Crystal; System; Theory; Remark; Result
2H-MoTe2 (P63/mmc) with Ti on 4.17% of the Mo sites (5.4×10²⁰ cm⁻³); bulk layered crystal, periodic array of neutral dopants, at the undoped r2SCAN+rVV10 lattice, a competing form, site symmetry -6m2; r2SCAN+rVV10; not checked against measurements; "energy relative to the preferred form with site symmetry mm2 0.06 eV; mean nearest-neighbor distance of Ti 2.746 Å; displacement of Ti from the lattice site 0.00 Å; magnetic moment per dopant 1.95 μB"
2H-MoS2 (P63/mmc) with Os on 4.17% of the Mo sites (7.7×10²⁰ cm⁻³); bulk layered crystal, periodic array of neutral dopants, at the undoped r2SCAN+rVV10 lattice, second-lowest competing form, site symmetry m; r2SCAN+rVV10; not checked against measurements; "energy relative to the preferred form with site symmetry mm2 0.34 eV; mean nearest-neighbor distance of Os 2.379 Å; shortest nearest-neighbor distance of Os 2.368 Å; longest nearest-neighbor distance of Os 2.402 Å; displacement of Os from the lattice site 0.11 Å"